Computed values

At the r2SCAN level, Hf$_3$Mo$_2$Au (P4/mmm) shows an electronic density of states at the Fermi level N(E$_F$) of 0.84 per eV per atom.

At the r2SCAN level, Ca$_2$RhO$_4$ (I4$_1$/acd) shows an electronic density of states at the Fermi level N(E$_F$) of 0.41 per eV per atom.

According to r2SCAN, TiCo$_6$P$_4$ (P$\bar{6}$m2) has an electronic density of states at the Fermi level N(E$_F$) of 0.32 per eV per atom.

According to r²SCAN+rVV10, LaY$_2$ScAs$_4$ (P2/m) has an electronic density of states at the Fermi level N(E$_F$) of 0.082 per eV per atom.